{"compound": "glassy InGaZnO4", "system": "O atom (bonded to 3 In and 1 Zn; 3.35 Å from the defect) at interstitial H (charge -1; as a hydroxyl; nearest metals Ga at 2.4 Å, In at 2.6 Å, Ga at 2.7 Å, Zn at 2.8 Å and In at 3.3 Å)", "method": "HSE06 on r2SCAN geometries", "remark": "such values missed their lab check; a learned potential made the glass; it may ionize in a larger cell; metals trap two of the electrons, and in HSE06 such forms are almost never as stable as charge +1", "C_Q (e²qQ/h) of ¹⁷O [MHz]": 3.91}